{"compound": "alpha-Al2O3", "space_group": "#167", "system": "pair made of a Cl-on-O substitution and a La-on-Al substitution, charge 0, spin 1/2, about C1 symmetry, nucleus: Cl with 3 Al at 2.13 to 2.25 Å and 1 La at 2.61 Å, part of the defect, 2.61 Å from the atom with the most spin", "method": "PBEsol on HSE06 geometries", "remark": "this charge is never the stable one; the sign means little, as η is near 1", "³⁵Cl nuclear quadrupole coupling constant e²qQ/h [MHz]": 15.6}
{"compound": "cubic SrTiO3", "system": "Rh-on-Ti substitution", "method": "DD-RSH-CAM", "d_min(Rh–O), q = +3 [angstrom]": 1.83, "off-center displacement of Rh (charge state +3) [angstrom]": 0.05, "d_min(Rh–O), q = +2 [angstrom]": 1.88, "off-center displacement of Rh (charge state +2) [angstrom]": 0.00, "d_min(Rh–O), q = +1 [angstrom]": 1.84, "off-center displacement of Rh (charge state +1) [angstrom]": 0.00}
{"compound": "rock salt AlN with Mg on 12.5% of the cation sites and Zr on 12.5% of the cation sites", "system": "stress-free, one quasi-random Al36Mg6Zr6N48 cell", "method": "r2SCAN", "remark": "the same calculation in r2SCAN+rVV10 missed its lab check", "relative energy (wurtzite phase = 0) [meV per formula unit]": 197.3}
{"compound": "zinc blende GaAs", "space_group": "#216", "system": "pair made of a Be-on-Ga substitution and H at an interstitial site, charge 0, atom: As with 1 H at 1.53 Å and 3 Ga at 2.46 to 2.47 Å, 1.5 Å from the defect", "method": "r2SCAN ΔSCF", "remark": "such values missed their lab check; one k-point can split like atoms by about 0.3 eV", "ΔEB(As 3d) relative to the perfect crystal [eV]": 0.64, "As 3d BE shift due to initial-state effects, relative to the perfect lattice [eV]": 0.52, "final-state contribution to the As 3d core-level shift relative to the perfect crystal [eV]": 0.12}
{"compound": "cubic HfC", "space_group": "#225", "system": "B_i diffusion, B2H6/H2 atmosphere at 1 bar per gas, treated as a dilute solid solution with no compound precipitation", "method": "RPBE + harmonic transition-state theory on rescaled r2SCAN geometries and vibrations", "remark": "not checked against measurements", "log₁₀[Φ/(atoms m⁻¹ s⁻¹)] at 100 °C": -18.2, "log₁₀[Φ/(atoms m⁻¹ s⁻¹)] at 400 °C": 2.2, "log₁₀[Φ/(atoms m⁻¹ s⁻¹)] at 800 °C": 11.8}
{"compound": "indium zinc oxide (amorphous, 1 In per 3 Zn)", "system": "O atom (bonded to 2 In and 2 Zn; to 1 In and 3 Zn without the defect; 2.84 Å from the defect) at interstitial H (charge -1; as a hydroxyl; nearest metals Zn at 2.5 Å, Zn at 2.6 Å, Zn at 2.7 Å, Zn at 2.7 Å and Zn at 2.8 Å)", "method": "r2SCAN", "remark": "not checked against measurements; a learned potential made the glass; it may ionize in a larger cell; metals trap two of the electrons, and in HSE06 such forms are almost never as stable as charge +1; includes a lasting rearrangement of the glass; without the cell's charged background, about 0.2 eV higher per unit of positive charge; with the core hole its sign may differ", "O 1s binding energy shift without final-state effects, relative to the O average in the defect-free film [eV]": -0.36, "initial-state chemical shift of the O 1s XPS binding energy from the same atom's defect-free value [eV]": -0.31}
{"compound": "reaction SiH3Cl* → SiH3* + Cl* on Si-terminated MnP-type RhSi(011) (axes b < a < c) precovered with 8.8 Cl per nm²", "system": "A = 1.58 nm²", "method": "r2SCAN+rVV10//rev-vdW-DF2", "remark": "the same calculation in rev-vdW-DF2 missed its lab check on clean surfaces' barriers", "activation energy from the adsorbed reactant [eV]": 1.65, "reverse activation barrier from the separately adsorbed products [eV]": 2.06, "energy of the activated complex relative to the reactant in the gas phase [eV]": 1.34}
{"compound": "amorphous In-Ga-Zn-O (In:Ga:Zn = 10:1:1)", "system": "O atom (bonded to 3 In and 1 Ga; 3.34 Å from the defect) at interstitial H (charge +1; as a hydroxyl; nearest metals In at 2.7 Å, In at 2.7 Å, In at 2.7 Å, In at 3.2 Å and In at 3.2 Å)", "method": "r2SCAN", "remark": "such values missed their lab check; a learned potential made the glass; the structure isn't a minimum in HSE06", "¹⁷O NMR quadrupolar coupling parameter C_Q [MHz]": -2.81, "ηQ": 0.17}
{"compound": "wurtzite AlN", "space_group": "P63mc", "system": "Pd on Al's site, charge +2, spin 1/2, about Cs symmetry, nucleus: Pd with 4 N at 1.96 to 2.00 Å, part of the defect and with the most spin", "method": "DD-PBE0 on HSE06 geometries", "site spin magnetisation (Voronoi-cell integration) [electrons]": 0.334}
{"compound": "an extra F atom in amorphous Ta50C25N25", "system": "mean over cells, without zero-point energy", "method": "PBEsol on rescaled r2SCAN geometries", "remark": "not checked against measurements; an unconverged hop may be higher; for H in metallic glasses such barriers are mostly above the measured ones; a learned potential made the glass", "per-atom permeation barrier relative to gaseous F2 [eV]": -0.75}
{"compound": "gas-phase proton-transfer reaction Si(CH3)4 + CH3OH → Si(CH3)3(OCH3) + CH4", "method": "r2SCAN-D4//ωB97X-D3(BJ)", "H(products) − H(reactants) at 298 K [kJ mol⁻¹]": -111.4}
{"compound": "diamond cubic Si", "space_group": "Fd-3m", "system": "Ag on Si's site next to interstitial H, charge 0, spin 1, about C3v symmetry, nucleus: Si with 1 H at 1.49 Å and 3 Si at 2.33 Å, 4.29 Å from the atom with the most spin", "method": "HSE06", "remark": "not fully relaxed; the isotropic part lacks core polarization", "isotropic hyperfine constant a(²⁹Si) [MHz]": 3.98, "anisotropic part b of the silicon-29 hyperfine interaction (where A∥ = a + 2b) [MHz]": 0.28}
{"compound": "monoclinic YAl3N4", "space_group": "#8", "system": "C at an interstitial site, chemically ordered alloy", "method": "DD-RSH-CAM", "remark": "a lower state may be missing; this method missed its lab check on levels", "zero-phonon line for hole capture in charge state +1 [eV]": 2.13, "dFC (hole capture, initial charge state +1) [eV]": 0.99, "Eem (radiative h⁺ capture, initial charge +1) [eV]": 1.14, "full width at half maximum of the emission band at 300 K for hole capture at charge +1 [eV]": 0.88}
{"compound": "Al2O3 (amorphous) contacted on both sides by TaN(001)", "system": "Al atom (bonded to 4 O at 1.73 to 1.81 Å; 3.4 Å into the amorphous Al2O3 from the electrode's outer plane) in a stack", "method": "r2SCAN ΔSCF", "remark": "atoms' shifts narrowly missed their lab check; one small model of the interface; the stack has a lower, rebuilt form; the shift's zero is unsure by a few tenths of an eV; the frozen core made Al's shifts 12% off in test molecules", "aluminum 2p binding energy minus its average over the amorphous Al2O3 region 3 to 5.5 Å away from the metal [eV]": -0.04}
{"compound": "an O vacancy with added N near the interface of amorphous HfO2 on amorphous InGa3Zn2O8", "system": "2.0 Å into the amorphous HfO2 from interface 1", "method": "r2SCAN", "remark": "one site in one model; includes a wider rearrangement of the stack; a lower state of another sort isn't counted; a lower structure may be missing; not checked against measurements", "binding energy with respect to atomic N (positive = exothermic binding), q = +2 → +2 [eV]": 1.35}
{"compound": "InGaZnO4 in the amorphous state", "system": "In atom (with a share of the trapped electrons; neighbours O at 2.10, 2.17, 2.21 and 2.33 Å; H at 1.93 Å; nearest metal In at 2.98 Å; 1.68 Å from the defect) at an O vacancy holding one H (charge -1; as H on metal; the missing O was bonded to 3 In; nearest metals In at 1.7 Å, In at 1.8 Å, In at 2.2 Å, Zn at 3.1 Å and In at 3.2 Å)", "method": "r2SCAN", "remark": "a learned potential made the glass; it may ionize in a larger cell; metals trap two of the electrons, and in HSE06 such forms are almost never as stable as charge +1", "excess s-electron population in the atomic sphere over that of the same atom in the absence of the defect": 0.05}